Calculated properties

## a-GaZnO (Ga:Zn = 5:1), O atom (bonded to 3 Ga; 3.15 Å from the defect) at an O vacancy (charge +2; the missing O was bonded to 4 Ga; nearest metals Ga at 1.9 Å, Ga at 2.1 Å, Ga at 2.2 Å, Ga at 2.4 Å and Ga at 3.6 Å)
r2SCAN results
remark: such values missed their lab check; a learned potential made the glass
nuclear quadrupole coupling constant C_Q of ¹⁷O: 5.22 MHz
electric-field-gradient (EFG) asymmetry η: 0.65

## Si(111):H with one H per top Si, etch step Cl2(g) → Cl (on a further Si) + Cl (on a further Si), with the surface's Si-Si and Si-Si and Si-H parted (the first reaction of Cl2 near the Si-Si back bond of (*Si)2SiCl2; once the site has reacted with 1 HCl), surface unit cell of 1.15 nm²
transition-state theory on r2SCAN+rVV10 results
remark: this method missed its lab check on barriers; another bond may react more easily
log10 r (r in s⁻¹ per free site) from the gas phase at 1 Torr, 25 °C: -3.7
log10 r (r in s⁻¹ per free site) from the gas phase at 1 Torr, 250 °C: -0.7
log10 r (r in s⁻¹ per free site) from the gas phase at 1 Torr, 600 °C: 1.1
common logarithm of the elementary-step rate constant in s⁻¹ at 25 °C, referenced to the adsorbed state: 2.3
common logarithm of the elementary-step rate constant in s⁻¹ at 250 °C, referenced to the adsorbed state: 6.8
common logarithm of the elementary-step rate constant in s⁻¹ at 600 °C, referenced to the adsorbed state: 9.3

## amorphous MoO3 with 4.1 OH/nm² (model of the native oxide on Mo), reaction Ru(dmbd)(CO)3 → C9H9O3Ru* + H* (by C-H scission; Ru(dmbd)(CO)3 = tricarbonyl(2,3-dimethylbutadiene)ruthenium), 1.46 nm² surface unit cell
r2SCAN+rVV10 results
remark: this method missed its lab check on barriers; from a constrained structure, not a true saddle; one patch of a glass that a learned potential made
ΔETS (vs. separated reactants): 0.46 eV

## InGaZnO4 in the amorphous state, O atom (bonded to 3 In and 1 Zn; 3.40 Å from the defect) at interstitial H (charge -1; as a hydroxyl; nearest metals In at 2.5 Å, Ga at 2.6 Å, Ga at 2.7 Å, In at 2.8 Å and Ga at 2.9 Å)
LAK on r2SCAN geometries results
remark: such values missed their lab check; a learned potential made the glass; metals trap two of the electrons, and in HSE06 such forms are almost never as stable as charge +1
nuclear quadrupole coupling constant C_Q of ¹⁷O: 2.69 MHz

## gallium interstitial in amorphous hydrogenated silicon, 10 at.% hydrogen, charge +1, Fermi level at the gap centre, ⟨lowest-energy site⟩ averaged over the simulation cells
PBEsol on r2SCAN geometries results
remark: not checked against measurements; a learned potential made the glass
solution energy referenced to bulk Ga: -0.05 eV
insertion energy relative to an isolated Ga atom: -3.12 eV

## the aqueous cleavage of the Al-O bond of Al(OH)2(H2O)-OAl(OH)2(H2O) (a cluster model of Al2O3) by OH⁻, 3 further explicit waters, etchant at 1 mol/L, hydrolysis
LC-ωPBE-D3(BJ)/SMD//B3LYP-D4 results
remark: this method missed its lab check; includes the metal's uptake of water; the metal may hold too few waters; forms with a further bridge, which can be much lower, were left out
ΔG of the reactant complex vs. separated reactants (25 °C): -51.6 kJ/mol
Gibbs energy of activation Δ‡G from separated reactants (aluminum–oxygen bond cleavage, T = 25 °C): -23.1 kJ/mol
free energy of the product complex with respect to the isolated reactants at 25 °C: -41.0 kJ/mol

## a-SiO2 with a surface OH coverage of 4.1 per nm², tetrakis(ethylmethylamido)hafnium adsorbed on a full inhibitor layer of bis(dimethylamino)dimethylsilane (bound by SiMe2(NMe2)2 + H* → SiC4H12N* + C2H7N; 2.1 per nm²), less one molecule per cell,, 1.45 nm² surface unit cell
ωB97M-V//r2SCAN+rVV10 results
remark: not checked against measurements; one patch of a glass that a learned potential made; the reference layer relaxed to a lower form; the slab has a lower form
adsorption energy for molecular (undissociated) adsorption, negative if favorable: -1.00 eV

## wurtzite Al0.67Sc0.33N with Ti on 4.17% of the cation sites and C on 4.17% of the anion sites, zero pressure, single Al30Sc16Ti2C2N46 SQS realization, uniform (no nucleation or domain walls) switching through the layered hexagonal structure
HSE06 on r2SCAN+rVV10 geometries results
calculated bandgap energy (at the transition state): 2.35 eV

## a single W adatom on Ta(110) under 1.5% of biaxial compression
RPBE results
remark: the same calculation in r2SCAN+rVV10 missed its lab check on metal adatoms
ΔE_ads from the free atom (negative = exothermic): -6.098 eV

## isolated Mo adatom on Mo(110) with 0.25 ML of Co substituted into the surface layer
transition-state theory on RPBE with PBEsol's prefactor results
remark: not checked against measurements; the added element's arrangement is assumed; the prefactor is assumed, and may be tenfold off
kex per path, adatom ↔ surface atom (T = 25 °C): 1.7e-05 s⁻¹
kex per path, adatom ↔ surface atom (T = 100 °C): 0.049 s⁻¹
kex per path, adatom ↔ surface atom (T = 250 °C): 430 s⁻¹
kex per path, adatom ↔ surface atom (T = 400 °C): 67000 s⁻¹

## amorphous Ta2O5 with 4.7 OH per nm², reaction [C4H9S]* + MoCl5 → Cl* + [C4H9S]MoCl4 at a full inhibitor layer of butanethiol (bound by BuSH + OH* → C4H9S* + H2O; 3.1 per nm²), 1.27 nm² cell
HSE06-D3(BJ)//r2SCAN+rVV10 results
remark: not checked against measurements; in the adsorbed product the ligand only bridges to the surface; one patch of a glass that a learned potential made; other bonds change too; the slab has a lower form
ΔE_rxn (separated reactants → adsorbed products): -1.34 eV

## clean Ru(0001) surface, reaction HfCp2Cl2 → C10H9Cl2Hf* + H* (by C-H scission; HfCp2Cl2 = dichlorobis(cyclopentadienyl)hafnium), 1.01 nm² periodic slab, gas held at 10 Pa
transition-state theory on r2SCAN+rVV10 results
remark: this method missed its lab check on sticking probabilities; a higher saddle may lie on the way; a lower path may exist; other bonds change too; with estimated vibrations
log10 of the back-reaction rate constant in s⁻¹ at 250 °C: 8.7
base-10 logarithm of the reactive sticking coefficient, 250 °C: 0.0

## solid Ti(C13H21)(Me)3 (C13H21 has SMILES CC(C)(C)c1cc[c-](C(C)(C)C)c1), molecular solid in P21/c, primitive cell of 4 formula units, assumed to pack like the corresponding hafnium compound
rev-vdW-DF2 results
crystal density: 1.101 g/cm3
length of the crystallographic unique axis: 9.574 Å

## titanium nitride (space group Fm-3m), free-standing wire, 0.94 nm across and running along [111],, wire stoichiometry Ti27N27, 54 atoms in the 1D unit cell
RPBE on rescaled r2SCAN geometries results
remark: not checked against measurements
excess energy with respect to bulk at 0 K: 0.632 eV atom⁻¹
surface excess energy based on nominal area at 0 K: 2.47 J/m2

## alpha-germanium, H–N complex (H_i–N_Ge), at the measured lattice, charge 0, C3v symmetry, local vibrational mode: the 4th highest of 4, 2-fold degenerate
r2SCAN results
mode kinetic energy fraction on the defect N: 0.86
mode KE fraction on one Ge at 2.09 Å from defect N (max. of 3 values): 0.03
mode KE fraction on one Ge at 2.09 Å from defect N (2nd highest of 3 values): 0.03
fraction of the mode's kinetic energy on a Ge atom 2.09 Å from the defect's N atom (3rd largest fraction among 3 such atoms): 0.03
mode kinetic energy fraction on the defect H: 0.03

## Al(CH3CH(CH2)CH3)3Cl adsorbed on Al-terminated θ-CuAl2(001)
optB88-vdW//rev-vdW-DF2 results
remark: the same calculation in rev-vdW-DF2 missed its lab check
formation energy referenced to solid Al and gas-phase CH4, HCl and H2: 4.27 eV

## amorphous multicomponent oxide with In, Ga and Zn cations in a mole ratio of 1:3:6, Ga atom (with a share of the trapped electrons; neighbours O at 1.89, 1.95 and 2.02 Å; nearest metal Zn at 2.52 Å; 1.55 Å from the defect) at an O vacancy (charge 0; the missing O was bonded to 1 Ga and 3 Zn; nearest metals Zn at 1.5 Å, Ga at 1.5 Å, Zn at 2.0 Å, Zn at 2.3 Å and Zn at 3.4 Å)
r2SCAN results
remark: a learned potential made the glass
additional s electron count in the atom's sphere compared with its defect-free value: 0.12

## β-Si3N4(0001) surface terminated with 6.0 Si-H and 6.0 NH groups per nm², reaction Si-H* + HfCl4 → Si-HfCl3* + HCl, 1.50 nm² periodic slab, gas held at 10 Pa
transition-state theory on HSE06-D3(BJ)//r2SCAN+rVV10 results
remark: r2SCAN+rVV10 missed its lab check on sticking probabilities; with estimated vibrations
base-10 logarithm of the unimolecular rate constant from the adsorbed state in s⁻¹ at 250 °C: -9.9

## gas-phase dissociative ionization e⁻ + PH2(OEt) → PH2⁺ + OEt + 2 e⁻
B2GP-PLYP-D3(BJ)//ωB97X-D3(BJ) results
remark: not checked against measurements; a structure keeps a stray imaginary mode
0 K thermochemical limit for the reaction: 13.14 eV

## CH3OH(ads) on Cl-precovered Rh(111) with an Cl areal density of 7.0 × 10^14 cm⁻², 1.01 nm² surface supercell
r2SCAN+rVV10//rev-vdW-DF2 results
remark: the same calculation in rev-vdW-DF2 missed its lab check on clean surfaces; the slab's lower magnetic state isn't used
adsorbate binding energy (negative = attractive): -0.62 eV
change in E_ads with respect to the pristine surface (positive = less strongly bound): 0.20 eV

## OH-terminated m-HfO2(-111) (terminal OH: 2.3 nm⁻², bridging OH: 2.3 nm⁻²), surface O atom (bonded to 2 H and Hf; donating an H bond to O; level with the adsorbate-free surface's top heavy atom) beside reacted HfCl4 (split into Cl3Hf (on Hf and O) and Cl (on Hf)), areal coverage of 0.76 per square nanometer
PBEsol ΔSCF on r2SCAN+rVV10 geometries results
remark: its lab check passed, but had no case like this; other products may be lower
BE(O 1s) relative to E_vac of the surface prior to adsorption (single-line experimental calibration): 538.62 eV
O 1s chemical shift referenced to the substrate's own O 1s line: 3.27 eV

## wurtzite BeO (space group P63mc), Ga on Be's site, charge +1, no free-carrier scattering, 1e20 defects/cm³
r2SCAN + T-matrix and Boltzmann transport results
remark: this method missed its lab check on dopants that give free carriers; the defect's scattering is probably a little low
lattice thermal conductivity perpendicular to the c axis at 300 K: 170 W m-1 K-1
phonon thermal conductivity parallel to the c-axis at T = 300 K: 176 W m-1 K-1

## gas-phase dissociation BCl2(NHtBu)⁺ → BCl2⁺ + NHtBu
ωB97M-V//ωB97X-D3(BJ) results
remark: not checked against measurements
dissociation energy D_0: 3.52 eV

## S at the Σ27 (115)[1-10] symmetric tilt grain boundary in fcc Cu, substituting for Cu, 1.0 solute atoms per nm²
r2SCAN + Landauer transport results
remark: this method missed its lab check on pure metals' clean boundaries; may depend on the cell's size; may not be converged; the boundary changed form in its last relaxation
solute-induced increase in specific grain boundary resistance: 0.13 fΩ m²
resistance-area product: 0.252 fΩ m²
mean electron reflectivity: 22.1 %
G/A (Landauer): 0.8791 ×10¹⁵ S/m²

## amorphous multicomponent oxide with In, Ga and Zn cations in a mole ratio of 10:1:1, O atom (bonded to 2 In and 1 Ga; 2.76 Å from the defect) at an O vacancy holding one H (charge +1; as H on metal; the missing O was bonded to 3 In and 1 Zn; nearest metals In at 2.1 Å, In at 2.2 Å, Zn at 2.4 Å, In at 2.8 Å and In at 3.4 Å)
LAK on r2SCAN geometries results
remark: such values missed their lab check; a learned potential made the glass
nuclear quadrupole coupling constant C_Q of ¹⁷O: 4.03 MHz

## RhB (space group P63/mmc)
PBEsol results
remark: not checked against measurements
G/A (ballistic) across (0001): 0.506 ×10¹⁵ S/m²
G/A (ballistic) across (10-10): 0.357 ×10¹⁵ S/m²
G/A (ballistic) across (11-20): 0.363 ×10¹⁵ S/m²
G/A (ballistic) across (10-11): 0.434 ×10¹⁵ S/m²
direction-averaged specific Sharvin conductance: 0.424 ×10¹⁵ S/m²

## antipolar orthorhombic (Pbca) Hf0.5Zr0.5O2 with Lu on 12.5% of the cation sites and Nb on 12.5% of the cation sites, stress-free, one quasi-random Hf12Zr12Lu4Nb4O64 cell
r2SCAN+rVV10 results
remark: not checked against measurements
short lattice constant of the pseudocubic cell: 5.011 Å
middle pseudocubic lattice parameter: 5.073 Å
longest pseudocubic lattice parameter: 5.237 Å

## hydrogen interstitial defect in amorphous In-Ga-Zn oxide of metal composition In:Ga:Zn = 1:3:2, 168-atom supercell, sample 7
HSE06 (relaxed in HSE06) + transition-state theory with r2SCAN prefactors results
remark: a learned potential made the glass; the activation energy is too high, to judge by measurements
effective activation energy of defect diffusion, charge state +1, 100 to 400 °C: 1.07 eV
log₁₀(D₀ / cm² s⁻¹) for charge state +1, 100–400 °C: -1.8

## the reaction NiCl* → Ni* + Cl* on Al/Ni-terminated NiAl(110) precovered with 7.5 Al(CH3) per nm², 0.94 nm² cell
r2SCAN+rVV10//rev-vdW-DF2 results
remark: the same calculation in rev-vdW-DF2 missed its lab check on clean surfaces' barriers; the barrier may be too high, as the path starts above the reactants' lowest state; the layer rearranges into a higher form than its reference, and a lower one may exist; a reactant or product has no intact minimum
ΔEa,app (covered − clean), with gas-phase reference states: 0.68 eV

## reaction O2* → 2 O* on Al-terminated RuAl(100) precovered with 16.7 O per nm², 1.07 nm² surface supercell
r2SCAN+rVV10//rev-vdW-DF2 results
remark: not checked against measurements; the surface itself rearranges; the layer rearranges into a lower form than its reference; it may split as it lands; the layer has a lower arrangement that the search missed
ΔE of reaction with adsorbates at infinite separation: -8.48 eV

## tmeda adsorbed on Co/Si-terminated CoSi(100) precovered with 15.4 Si per nm², 1.56 nm² cell, tmeda: tetramethylethylenediamine
RPBE//rev-vdW-DF2 results
remark: the same calculation in rev-vdW-DF2 missed its lab check on clean surfaces; the surface itself rearranges; an adsorbed state may be short-lived; the layer is metastable; the clean surface's cell may differ in width
change in E_ads with respect to the pristine surface (positive = less strongly bound): 0.46 eV

## alpha-Al2O3 (space group R-3c), Hf on Al's site, charge +1, atom: Al with 6 O at 1.83 to 2.02 Å, 2.8 Å from the defect
PBEsol ΔSCF on r2SCAN geometries results
remark: such values missed their lab check, which had only other elements
Al 2p XPS chemical shift relative to the defect-free host: 0.52 eV